Simulation summary

* niobium diselenide, ultrathin sheet, two layers, turned 180°, Se over Se: LDA E_vac − EF 5.83 eV
* carbon, ultrathin sheet, two layers, parallel, C over a hollow: HSE06 (remark: doubtful) E_vac − EF 4.30 eV
* HfSTe, sheet, two layers, turned 180°, S over Te: SCAN (remark: doubtful) E_vac − EF 4.72 eV
* FeBr2, sheet: r2SCAN+rVV10 E_vac − EF 5.25 eV
* diindium tritelluride, ultrathin sheet, two layers, parallel, Te over Te: r2SCAN+D3(BJ) E_vac − EF 5.57 eV
* yttrium monochloride, ultrathin sheet: PBE+D3(BJ) E_vac − EF 4.77 eV
* GeSb2STe3, ultrathin sheet, two layers, turned 180°, Te over Sb: LDA (remark: doubtful: the k-mesh, or the interpolation on it, may be too coarse) E_vac − EF 4.47 eV
* tantalum(IV) sulfide, ultrathin sheet, two layers, turned 180°, S over S: r2SCAN E_vac − EF 5.14 eV
* InBiPBr, sheet: PBE+D3 (remark: doubtful) E_vac − EF 4.89 eV
* FeI2, sheet: LDA E_vac − EF 5.14 eV
* cobalt ditelluride, ultrathin sheet, two layers, turned 180°, Te over Co: PW91 E_vac − EF 4.86 eV
* manganese disulfide, ultrathin sheet, two layers, turned 180°, S over Mn: PBE+D3(BJ) E_vac − EF 5.71 eV
* GeBi2SeTe3, ultrathin sheet, two layers, turned 180°, Te over Bi: HSE06 (remark: doubtful: the step to a band edge, which was taken from another method's bands, may not hold here) E_vac − EF 4.37 eV
* GeSb2Se4, ultrathin sheet, two layers, parallel, Se over Ge: rSCAN (remark: doubtful) E_vac − EF 5.83 eV
* PtTe, ultrathin sheet, two layers, turned 180°, Te over Pt: rev-vdW-DF2 E_vac − EF 4.84 eV
* ZnAl2S4, sheet: HSE06 (remark: doubtful) E_vac − EF 3.19 eV
* GST124, ultrathin sheet, two layers, turned 180°, Te over Te: TPSS (remark: doubtful) E_vac − EF 4.16 eV
* niobium disulphide, ultrathin sheet, two layers, turned 180°, S over S: PBE E_vac − EF 6.21 eV
* Cr2S2Se, sheet, two layers, turned 180°, S over Cr: PBE+D3(BJ) E_vac − EF 5.01 eV
* MgSiS3, sheet, two layers, turned 180°, S over S: r2SCAN (remark: doubtful) E_vac − EF 4.98 eV
* VTe2, sheet: LDA E_vac − EF 4.88 eV
* MoSTe, ultrathin sheet, two layers, parallel, Te over a hollow: r2SCAN+D3(BJ) (remark: doubtful) E_vac − EF 5.99 eV
* vanadium disulfide, ultrathin sheet, two layers, turned 180°, S over S: PBE+D3(BJ) E_vac − EF 5.49 eV
* Ge2P2Te, ultrathin sheet, two layers, parallel, P over P: PBE+D3(BJ) E_vac − EF 4.91 eV